Simulation summary

Within HSEsol, Ga1 N4 Sc2 Y1 (Pmmm) is found to have a calculated band gap of 1.51 eV.

Within r2SCAN, Cd2 Mg1 Te4 Zn1 (R3m) is found to have a calculated band gap of 1.35 eV.

Within DD-RSH-CAM, Al2 Mn1 S2 Se2 (P1) is found to have a calculated band gap of 4.00 eV.

Within PBEsol, Cs1 S1 (P-6m2) is found to have a calculated band gap of 1.34 eV.

Within r²SCAN+SOC, Cs2 F6 Fr1 Sc1 (I4/m) is found to have a calculated band gap of 6.78 eV.

Ni1 Pt2 Ru3 (P4/mmm) was studied in HSE06, where its calculated band gap equals 0.00 eV.

Within r2SCAN, Ag2 Cu1 Mo2 (I4mm) (at 4 GPa) is found to have a calculated band gap of 0.00 eV.

Within TASK, Bi1 La1 O6 Sc2 (Imm2) is found to have a calculated band gap of 4.19 eV.

Within HSE06, Ge3 Hf1 N8 Si2 (C2/m) is found to have a calculated band gap of 2.41 eV.

Within HSEsol, ZrSiTe (P4/nmm) is found to have a calculated band gap of 0.00 eV.

Within HSE06+D3(BJ), wurtzite mercury(II) sulfide is found to have a calculated band gap of 0.49 eV. When HgS (P3121) is measured, the band gap is 2.1 eV (red form).

Cu1 Ni1 Si2 Zr1 (I-4m2) (+2.4% [100] uniaxial strain, lateral dimensions fixed) was studied in HISS, where its calculated band gap equals 0.00 eV.

Within DSH, Li2 O4 P1 Tl1 (I-42m) (uniaxial [100] strain of -1%) is found to have a calculated band gap of 5.70 eV.

KLiBeTe2 (P3m1) was studied in HSE06, where its calculated band gap equals 2.38 eV.

Ga7P4Sb3 (R3m) was studied in r²SCANh, where its calculated band gap equals 0.21 eV.

cubic CaZrO3 (Pm-3m) was studied in mBJ, where its calculated band gap equals 4.32 eV.